Simulation summary

vdW-DF-C09 run on hexagonal NbSe2 (space group P6_3/mmc, No. 194), 2D sheet, layer count 2 finished: electronic DOS in a window of about ±0.2 eV centered on the Fermi energy = 0.910 states/eV per atom
vdW-DF-C09 run on orthorhombic NiCoSi2 (space group Pmn2_1, No. 31) finished: electronic DOS in a window of about ±0.2 eV centered on the Fermi energy = 0.356 states/eV per atom
AM05 run on NiAs-type CrSb (10-10), 10.1 Å slab finished: electronic DOS in a window of about ±0.2 eV centered on the Fermi energy = 0.570 states/eV per atom, spin polarisation near the Fermi level = 31.50 %, maximum spin magnetic moment on a single atom = 3.135 μ_B
PBE+D3(BJ) run on tetragonal CuSe (space group P4/nmm, No. 129), 2D sheet, layer count 4 finished: electronic DOS in a window of about ±0.2 eV centered on the Fermi energy = 0.679 states/eV per atom
GGA-PBEsol run on orthorhombic PdTh (space group Pnma, No. 62) finished: electronic DOS in a window of about ±0.2 eV centered on the Fermi energy = 0.865 states/eV per atom
PBE+D3(BJ)-ATM run on moncheite (PtTe2), (10-10) facet, 14.0 Å slab finished: electronic DOS in a window of about ±0.2 eV centered on the Fermi energy = 0.387 states/eV per atom
GGA-PBE run on orthorhombic MoWNb (100) (space group Fmm2, No. 42), 6.3 Å slab finished: electronic DOS in a window of about ±0.2 eV centered on the Fermi energy = 1.370 states/eV per atom
GGA-PBE run on ZrTiGe2Si2 (space group C2), (100) surface, 4.4 Å film finished: electronic DOS in a window of about ±0.2 eV centered on the Fermi energy = 0.572 states/eV per atom
r²SCAN run on monoclinic NiCoHfSi2 (010) (space group C2/m, No. 12), 7.4 Å slab finished: electronic DOS in a window of about ±0.2 eV centered on the Fermi energy = 0.920 states/eV per atom
LDA run on tetragonal CuSnO2 (space group P4mm, No. 99), 2D sheet, layer count 3 (remark: doubtful) finished: electronic DOS in a window of about ±0.2 eV centered on the Fermi energy = 0.485 states/eV per atom
GGA-PBEsol run on TaW2 (space group P-3m1) finished: electronic DOS in a window of about ±0.2 eV centered on the Fermi energy = 0.447 states/eV per atom
r2SCAN+rVV10 run on rock-salt ZrC (001) (space group Fm-3m, No. 225), 14.0 Å slab finished: electronic DOS in a window of about ±0.2 eV centered on the Fermi energy = 0.148 states/eV per atom
GGA-PBEsol run on hexagonal VHfN2 (11-20) (space group P-6m2, No. 187), 3.6 Å slab finished: electronic DOS in a window of about ±0.2 eV centered on the Fermi energy = 0.583 states/eV per atom, spin polarisation near the Fermi level = 30.85 %
LDA run on Ca2N (space group R-3m), (11-20) surface, 8.9 Å film finished: electronic DOS in a window of about ±0.2 eV centered on the Fermi energy = 0.356 states/eV per atom
GGA-PBE run on monoclinic Ga2CaC2 (space group P2/m, No. 10) finished: electronic DOS in a window of about ±0.2 eV centered on the Fermi energy = 0.329 states/eV per atom
GGA-PBEsol run on tetragonal Nb5Te4 (space group I4/m, No. 87) finished: electronic DOS in a window of about ±0.2 eV centered on the Fermi energy = 0.589 states/eV per atom
GGA-PBE run on tetragonal HfTiCN (110) (space group P4/mmm, No. 123), 4.5 Å slab finished: electronic DOS in a window of about ±0.2 eV centered on the Fermi energy = 0.326 states/eV per atom
AM05 run on tetragonal WGe2 (space group I4/mmm, No. 139) finished: electronic DOS in a window of about ±0.2 eV centered on the Fermi energy = 0.304 states/eV per atom, avg. Fermi velocity vF = 4.584 10⁵ m/s
GGA-PBE run on beta-Sn (space group I41/amd), (110) surface, 8.2 Å film finished: electronic DOS in a window of about ±0.2 eV centered on the Fermi energy = 0.663 states/eV per atom
GGA-PBEsol run on PdSe2 (space group Pa-3), (010) surface, 12.5 Å film finished: electronic DOS in a window of about ±0.2 eV centered on the Fermi energy = 0.462 states/eV per atom
revPBE run on W4Mo (space group Fmmm) finished: electronic DOS in a window of about ±0.2 eV centered on the Fermi energy = 0.466 states/eV per atom
GGA-PBE run on CsCl-type RuSc (110), 6.7 Å slab finished: electronic DOS in a window of about ±0.2 eV centered on the Fermi energy = 1.145 states/eV per atom
GGA-PBE run on Ni2ZnGa (space group P4/mmm), (110) surface, 6.1 Å film finished: electronic DOS in a window of about ±0.2 eV centered on the Fermi energy = 0.513 states/eV per atom
GGA-PBE run on Li2Ga, (010) film, about 9 Å thick (remark: doubtful) finished: electronic DOS in a window of about ±0.2 eV centered on the Fermi energy = 0.438 states/eV per atom